| Formula | Symmetry | Case | Method | Remark | Result |
|---|---|---|---|---|---|
| rock-salt TiN | - | O substituting for N, 6.25% O substitution | PBE | - | lattice parameter along the a axis 4.252 Å; ⟨d⟩ from the doped site to its 6 NNs 2.226 Å; relative change in volume per atom 0.373 % |
| Al3InSb4 | P-43m | neutral In vacancy, 32-atom cell, from the pure elements | PBEsol | - | energy of formation 2.1 eV |
| Sc2S3 | C2/m, no. 12 | Br substituting for S (site 1 of 2), substituted fraction x = 1/18 | PET-OMat-S (machine-learned potential) | - | ΔE_sub 0.2 eV |
| Cu2InGaO4 | P-3m1, no. 164 | Pb substituting for Ga, substituted fraction x = 1/4 | LDA | doubtful: it includes the strain energy of another functional's geometry | ΔE_sub 2.8 eV |
| InBP2 | R3m, no. 160 | - | PBE | - | lowest zone-center optical phonon frequency (negative if imaginary) 89.55 cm^-1 |
| NaBiS2 | R-3m, no. 166 | (11-20) facet, slab thickness = 16.3 Å | r2SCAN | - | ionization potential (IP) 5.0 eV |
| FeB-type YNi | Pnma | (010) surface, 6.1 Å film | SevenNet-0 (machine-learned potential) | - | γ_surf 1.1 J m-2 |
| CsTlI3 | Pm-3m, no. 221 | - | PBE | - | volume 50 Å3/atom |